Calculations on monoclinic GeSiN2O (space group Cc) with LDA yield an electron effective mass of 0.43 m_e.
With r2SCAN+rVV10, we obtain for CaSnO3 (space group R-3) an electron effective mass of 0.38 m_e.
With revPBE+D3, we obtain for a two-dimensional crystal of rhombohedral Sb2Te3 (space group R-3m) (2 layers) an electron effective mass of 0.09 m_e.
With rVV10, we obtain for orthorhombic ZnSn3O4 (space group Pmm2) an electron effective mass of 0.55 m_e.
With LDA, we obtain for rhombohedral Al2Ga3P3As2 (space group R3m) an electron effective mass of 0.36 m_e.
Calculations on a two-dimensional crystal of 2H epsilon-GaSe (2 layers) with PBE+D3 yield an electron effective mass of 0.14 m_e.
With LDA, we obtain for a two-dimensional crystal of rhombohedral InSbSe3 (space group R3m) (1 layer) an electron effective mass of 0.14 m_e.
Calculations on orthorhombic ScNaKCsF6 (space group Pmmm) with PBE (remark: doubtful) yield an electron effective mass of 4.42 m_e.
Calculations on 4H-CdI2 with LDA yield an electron effective mass of 0.38 m_e.
Calculations on tetragonal LaSiGeTaO8 (space group I-4m2) with PBEsol yield an electron effective mass of 0.62 m_e.
With r2SCAN, we obtain for KNa5Sb2 (space group P3m1) an electron effective mass of 0.13 m_e.
With AM05, we obtain for K2ReICl5 (space group I4mm) (remark: doubtful) an electron effective mass of 1.55 m_e.
Calculations on rhombohedral GaAl2ScO6 (space group R3) with PBE yield an electron effective mass of 0.44 m_e.
With r2SCAN, we obtain for NaNCO (space group Cm) an electron effective mass of 0.64 m_e.
Calculations on monoclinic CdZn2MgO4 (space group Pm) with r2SCAN yield an electron effective mass of 0.23 m_e.
With r2SCAN, we obtain for monoclinic In2Al3P3Sb2 (space group Cm) an electron effective mass of 0.38 m_e.